Computed values

When an O atom (bonded to 2 Ga and 2 Zn; to 3 Ga without the defect; 1.74 Å from the defect) at an O vacancy (charge +2; the missing O was bonded to 1 In, 1 Ga and 1 Zn; nearest metals Ga at 2.0 Å, Zn at 2.3 Å, In at 2.8 Å, Ga at 3.1 Å and Zn at 3.1 Å) in amorphous oxide with a metal composition of In:Ga:Zn = 1:4:1 is calculated with r2SCAN (remark: such values missed their lab check; a learned potential made the glass; includes a lasting rearrangement of the glass; the sign means little, as η is near 1), the nuclear quadrupole coupling constant C_Q of ¹⁷O is 2.91 MHz and the η$_{Q}$ is 0.90. When an O atom (bonded to 4 Ga; 3.72 Å from the defect) at interstitial H (charge +1; as a hydroxyl; nearest metals Ga at 2.4 Å, Ga at 2.4 Å, Ga at 2.4 Å, In at 2.8 Å and In at 2.9 Å) in amorphous In-Ga mixed oxide with a molar In-to-Ga ratio of 2:1 is calculated with HSE06 on r2SCAN geometries (remark: such values missed their lab check; a learned potential made the glass), the nuclear quadrupole coupling constant C_Q of ¹⁷O is 1.71 MHz. We ran HSE06 on r2SCAN geometries on an O atom (bonded to 2 In and 1 Ga; 3.78 Å from the defect) at an O vacancy holding two H (charge 0; as two H on metals; the missing O was bonded to 2 In, 1 Ga and 1 Zn; nearest metals Zn at 1.7 Å, Ga at 2.0 Å, In at 2.8 Å, In at 2.8 Å and In at 3.2 Å) in amorphous oxide with a metal composition of In:Ga:Zn = 3:2:1 (remark: such values missed their lab check; a learned potential made the glass; includes a lasting rearrangement of the glass) and found that its nuclear quadrupole coupling constant C_Q of ¹⁷O is 3.88 MHz. We ran r2SCAN on an O atom (bonded to 2 Ga and 1 Zn; 3.73 Å from the defect) at interstitial H (charge -1; as a hydroxyl; nearest metals Ga at 2.4 Å, Zn at 2.5 Å, Zn at 3.1 Å, Ga at 3.1 Å and Zn at 3.2 Å) in amorphous Ga-Zn mixed oxide with a molar Ga-to-Zn ratio of 2:1 (remark: such values missed their lab check; a learned potential made the glass; it may ionize in a larger cell; metals trap two of the electrons) and found that its nuclear quadrupole coupling constant C_Q of ¹⁷O is 5.40 MHz and its η$_{Q}$ is 0.44. We ran HSE06 on r2SCAN geometries on an O atom (bonded to 2 In and 2 Ga; 3.86 Å from the defect) at interstitial H (charge +1; as a hydroxyl; nearest metals Ga at 2.2 Å, Ga at 2.4 Å, Ga at 2.7 Å, Ga at 2.7 Å and Ga at 2.8 Å) in amorphous In-Ga mixed oxide with a molar In-to-Ga ratio of 1:2 (remark: such values missed their lab check; a learned potential made the glass; includes a lasting rearrangement of the glass) and found that its nuclear quadrupole coupling constant C_Q of ¹⁷O is -2.76 MHz. When an O atom (bonded to 3 Ga; 2.71 Å from the defect) at interstitial H (charge -1; as H on metal; nearest metals Ga at 1.6 Å, In at 2.1 Å, Ga at 3.0 Å, Ga at 3.0 Å and Ga at 3.3 Å) in amorphous In-Ga mixed oxide with a molar In-to-Ga ratio of 1:5 is calculated with HSE06 on r2SCAN geometries (remark: such values missed their lab check; a learned potential made the glass; usually not the lowest form at this charge), the nuclear quadrupole coupling constant C_Q of ¹⁷O is 5.95 MHz. We ran r2SCAN on an O atom (bonded to 2 In and 2 Ga; 3.51 Å from the defect) at interstitial H (charge +1; as a hydroxyl; nearest metals Ga at 2.4 Å, Ga at 2.5 Å, Ga at 2.6 Å, In at 2.8 Å and Zn at 2.8 Å) in amorphous oxide with a metal composition of In:Ga:Zn = 2:3:1 (remark: such values missed their lab check; a learned potential made the glass) and found that its nuclear quadrupole coupling constant C_Q of ¹⁷O is 2.11 MHz and its η$_{Q}$ is 0.59. When an O atom (bonded to 2 In and 2 Ga; 3.59 Å from the defect) at interstitial H (charge -1; as H on metal; nearest metals Ga at 1.7 Å, Zn at 1.7 Å, Zn at 2.7 Å, Ga at 3.3 Å and Ga at 3.3 Å) in amorphous InGaZnO4 is calculated with LAK on r2SCAN geometries (remark: such values missed their lab check; a learned potential made the glass; usually not the lowest form at this charge; includes a lasting rearrangement of the glass), the nuclear quadrupole coupling constant C_Q of ¹⁷O is 2.46 MHz. When an O atom (bonded to 2 In, 1 Ga and 1 Zn; 2.68 Å from the defect) at an O vacancy holding one H (charge +1; as H on metal; the missing O was bonded to 1 In and 2 Ga; nearest metals Ga at 1.8 Å, In at 2.3 Å, Zn at 2.8 Å, Zn at 2.8 Å and Zn at 3.1 Å) in amorphous oxide with a metal composition of In:Ga:Zn = 1:2:1 is calculated with r2SCAN (remark: such values missed their lab check; a learned potential made the glass), the nuclear quadrupole coupling constant C_Q of ¹⁷O is 2.28 MHz and the η$_{Q}$ is 0.66. We ran LAK on r2SCAN geometries on an O atom (bonded to 2 Ga and 2 Zn; 3.00 Å from the defect) at an O vacancy holding one H (charge +1; as H on metal; the missing O was bonded to 1 Ga and 2 Zn; nearest metals Zn at 2.0 Å, Ga at 2.1 Å, Zn at 2.3 Å, Ga at 2.9 Å and Ga at 3.2 Å) in amorphous Ga-Zn mixed oxide with a molar Ga-to-Zn ratio of 1:1 (remark: such values missed their lab check; a learned potential made the glass) and found that its nuclear quadrupole coupling constant C_Q of ¹⁷O is -3.62 MHz. We ran LAK on r2SCAN geometries on an O atom (bonded to 3 In and 1 Ga at 1.84 to 2.49 Å) in amorphous oxide with a metal composition of In:Ga:Zn = 3:1:1 (defect-free, melt-quenched sample 5) (remark: such values missed their lab check; a learned potential made the glass; the sign means little, as η is near 1) and found that its nuclear quadrupole coupling constant C_Q of ¹⁷O is 3.36 MHz. When an O atom (bonded to 1 In and 2 Zn; 3.20 Å from the defect) at interstitial H (charge -1; as H on metal; nearest metals Zn at 1.6 Å, Zn at 1.7 Å, In at 3.3 Å, Zn at 3.5 Å and In at 3.6 Å) in amorphous In-Zn mixed oxide with a molar In-to-Zn ratio of 1:1 is calculated with HSE06 on r2SCAN geometries (remark: such values missed their lab check; a learned potential made the glass; usually not the lowest form at this charge), the nuclear quadrupole coupling constant C_Q of ¹⁷O is 5.23 MHz. We ran r2SCAN with semicore states on an O atom (bonded to 3 Ga at 1.87 to 1.93 Å) in amorphous In-Ga mixed oxide with a molar In-to-Ga ratio of 1:1 (defect-free, melt-quenched sample 5) (remark: such values missed their lab check; a learned potential made the glass) and found that its nuclear quadrupole coupling constant C_Q of ¹⁷O is 6.35 MHz. When an O atom (bonded to 3 In and 1 Zn; 3.96 Å from the defect) at interstitial H (charge +1; as a hydroxyl; nearest metals Zn at 2.4 Å, In at 2.5 Å, Zn at 2.7 Å, In at 2.7 Å and Ga at 3.0 Å) in amorphous oxide with a metal composition of In:Ga:Zn = 2:1:3 is calculated with r2SCAN (remark: such values missed their lab check; a learned potential made the glass; includes a lasting rearrangement of the glass; the sign means little, as η is near 1), the nuclear quadrupole coupling constant C_Q of ¹⁷O is 2.48 MHz and the η$_{Q}$ is 0.92. When an O atom (bonded to 2 Ga and 2 Zn at 1.82 to 2.24 Å) in amorphous Ga-Zn mixed oxide with a molar Ga-to-Zn ratio of 5:1 (defect-free, melt-quenched sample 4) is calculated with LAK on r2SCAN geometries (remark: such values missed their lab check; a learned potential made the glass), the nuclear quadrupole coupling constant C_Q of ¹⁷O is 2.57 MHz. We ran LAK on r2SCAN geometries on an O atom (bonded to 4 In; 3.23 Å from the defect) at interstitial H (charge -1; as a hydroxyl; nearest metals Zn at 2.4 Å, In at 2.6 Å, In at 2.7 Å, Zn at 2.8 Å and In at 2.9 Å) in amorphous In-Zn oxide (In:Zn = 2:1) (remark: such values missed their lab check; a learned potential made the glass; it may ionize in a larger cell; metals trap two of the electrons, and in HSE06 such forms are almost never as stable as charge +1; includes a lasting rearrangement of the glass) and found that its nuclear quadrupole coupling constant C_Q of ¹⁷O is -2.54 MHz. When an O atom (bonded to 4 In and 1 Zn; 3.08 Å from the defect) at an O vacancy holding one H (charge +1; as H on metal; the missing O was bonded to 2 In and 2 Zn; nearest metals In at 1.9 Å, Zn at 2.0 Å, Zn at 2.4 Å, In at 2.6 Å and Ga at 3.5 Å) in amorphous oxide with a metal composition of In:Ga:Zn = 5:1:3 is calculated with HSE06 on r2SCAN geometries (remark: such values missed their lab check; a learned potential made the glass), the nuclear quadrupole coupling constant C_Q of ¹⁷O is -2.17 MHz. We ran HSE06 on r2SCAN geometries on an O atom (bonded to 4 In; 2.47 Å from the defect) at an O vacancy (charge +2; the missing O was bonded to 4 In; nearest metals In at 2.1 Å, In at 2.2 Å, In at 2.5 Å, In at 2.7 Å and In at 3.0 Å) in amorphous oxide with a metal composition of In:Ga:Zn = 10:1:1 (remark: such values missed their lab check; a learned potential made the glass; includes a lasting rearrangement of the glass) and found that its nuclear quadrupole coupling constant C_Q of ¹⁷O is -1.46 MHz. When an O atom (bonded to 3 Ga; 3.03 Å from the defect) at an O vacancy (charge 0; the missing O was bonded to 2 Ga and 1 Zn; nearest metals Zn at 1.5 Å, Ga at 1.9 Å, Ga at 2.4 Å, Zn at 3.2 Å and Zn at 3.4 Å) in amorphous Ga-Zn oxide (Ga:Zn = 1:2) is calculated with LAK on r2SCAN geometries (remark: such values missed their lab check; a learned potential made the glass), the nuclear quadrupole coupling constant C_Q of ¹⁷O is 4.81 MHz. When an O atom (bonded to 4 In; 3.12 Å from the defect) at an O vacancy (charge 0; the missing O was bonded to 1 In and 2 Zn; nearest metals Zn at 1.6 Å, Zn at 1.6 Å, In at 1.8 Å, In at 3.1 Å and In at 3.6 Å) in amorphous In-Zn mixed oxide with a molar In-to-Zn ratio of 5:1 is calculated with LAK on r2SCAN geometries (remark: such values missed their lab check; a learned potential made the glass; the sign means little, as η is near 1), the nuclear quadrupole coupling constant C_Q of ¹⁷O is 1.45 MHz. We ran HSE06 on r2SCAN geometries on an O atom (bonded to 2 In and 2 Zn; 3.22 Å from the defect) at an O vacancy with one H 3.4 Å away (charge -1; as H on metal; the missing O was bonded to 1 Ga and 2 Zn; the metals nearest to the vacant site are Zn at 1.6 Å, Zn at 1.7 Å, Zn at 2.1 Å, Zn at 2.2 Å and Zn at 3.3 Å) in amorphous In-Ga-Zn oxide (In:Ga:Zn = 1:1:4) (remark: such values missed their lab check; a learned potential made the glass; it may ionize in a larger cell; metals trap two of the electrons, and in HSE06 such forms are almost never as stable as charge +1; includes a lasting rearrangement of the glass) and found that its nuclear quadrupole coupling constant C_Q of ¹⁷O is -3.34 MHz.